Calculated properties

## Zr8ZnN4 in P-1, neutral N vacancy (VN), 26-atom host supercell
MS-B86bl results
density of states within about 0.4 eV of the Fermi level: 0.658 states/eV per atom

## Pt2AuZn7 in P3m1, Co substituting for Pt (CoPt) (8-fold site), 1/6 substitution
PBEsol results
density of states within about 0.4 eV of the Fermi level: 0.362 states/eV per atom

## CaMg4Pd2 in P4_2/mnm, Al substituting for Mg (AlMg), 1/16 substitution
HSE12s results
density of states within about 0.4 eV of the Fermi level: 0.364 states/eV per atom

## CuNb2Se6, S substituting for Se (site 2 of 3) in a sheet, 1 in 18
PBEsol results
density of states within about 0.4 eV of the Fermi level: 0.352 states/eV per atom

## orthorhombic La2CoO4, N substituting for O (NO) (6-fold site), 1/16 substitution
PBEsol results
density of states within about 0.4 eV of the Fermi level: 0.300 states/eV per atom
spin polarisation near the Fermi level: -59.75 %
largest spin moment on one atom: 1.761 μB

## Sc5Ge3 in P6_3/mcm, W substituting for Sc (WSc) (8-fold site), 1/20 substitution
HSE06 results
density of states within about 0.4 eV of the Fermi level: 0.376 states/eV per atom

## Mg4Cu5Zn in P4/mmm, neutral Mg-on-Zn antisite, 40-atom cell
SOGGA results
density of states within about 0.4 eV of the Fermi level: 0.288 states/eV per atom

## La2Ni4GeP3 in P4mm, neutral La vacancy (next to 4 Ge, 4 La, 8 Ni and 6 P), 30-atom cell
vdW-DF-cx results
density of states within about 0.4 eV of the Fermi level: 0.631 states/eV per atom

## TaV5Rh2 in P-4m2, Mo substituting for Ta (Mo_Ta), 1/4 substitution
SOGGA11 results
density of states within about 0.4 eV of the Fermi level: 1.009 states/eV per atom

## purple plague (AuAl2) in Fm-3m, Na substituting for Al, 1 in 32
TASK results
remark: doubtful
density of states within about 0.4 eV of the Fermi level: 0.309 states/eV per atom

## BaInAuGe2 in I4mm
HSE06 results
density of states within about 0.4 eV of the Fermi level: 0.313 states/eV per atom

## Fe2AgS3 in Cmce, Zn substituting for Ag (ZnAg), 1/4 substitution
HISS results
density of states within about 0.4 eV of the Fermi level: 0.212 states/eV per atom